Calculated properties

[LDA (VWN)] YLuNi2Sb2 (P-4m2): calculated band gap = 0.24 eV
[DFT-PBE] Pt4Se5S3, sheet: calculated band gap = 1.41 eV
[DFT-PBEsol] V2CN (P4/mmm), (110) surface, 6.2 Å film: calculated band gap = 0.00 eV
[DFT-HSE06] TiSnSi2O8 (P3m1): calculated band gap = 5.33 eV
[HSE06@PBE] Bi3SbTe4Se2, free-standing 2D crystal: calculated band gap = 1.41 eV
[HSE06@PBE] SnPb2S3 (I4/mmm), (110) facet, 6.0 Å slab: calculated band gap = 1.99 eV
[HSEsol] InAl2P3 (P3m1), (11-20) facet, 6.0 Å slab: calculated band gap = 1.26 eV
[PBE0] AlVSe4 (C2): calculated band gap = 1.80 eV
[DFT-r2SCAN] zirconium disulfide (ZrS2) (Pca2_1): calculated band gap = 1.26 eV; vs observed: ZrS2 (C6, P-3m1): band gap 1.68 eV (indirect)
[DFT-PBEsol] InBP2 (R3m), (11-20) surface, 7.3 Å film: calculated band gap = 0.54 eV
[DFT-HSE06] In4AlAs5 (Cm), (010) facet, 4.3 Å slab: calculated band gap = 2.30 eV
[HSE06@PBE] HfO2 (Pca21), (100) surface, 5.3 Å film: calculated band gap = 5.92 eV; vs observed: bulk HfO2 (monoclinic, P21/c): band gap 5.7 eV